First-principles data

When the (110) face of Ba-Sr-Ca compound BaSr4Ca in P4/mmm (6.7 Å film) is calculated with PBEsol (remark: doubtful: the cells may differ in a second way, such as a distortion that only some of them made, so their differences needn't come from the stated change), the mean density of states in a window of roughly ±0.2 eV centred on EF is 1.419 states/eV per atom.

When the Fe-Pt-Ni compound Fe3PtNi3 in I4mm is calculated with PET-OMat-S (machine-learned potential) (remark: doubtful: it relaxed to a cell whose proportions differ from the given one's by over 8%), the lowest optical-branch frequency at the BZ center (negative for an imaginary mode) is 72.65 cm-1.

When Au_Ag (site 2 of 5) in Sr-La-Ag compound SrLaAg10 in Pmmm (1 in 20) is calculated with HSE06, the substitution energy is -0.42 eV.

When nickel rhenium oxide (NiRe2O8) in P-3m1 is calculated with vdW-DF2 (remark: doubtful), the electron effective mass is 5.36 m₀.